We ran hybrid DFT (HSE06) on Rb2ZnSnTe4 [I-42m] and found that its formation energy is -0.75 eV per atom.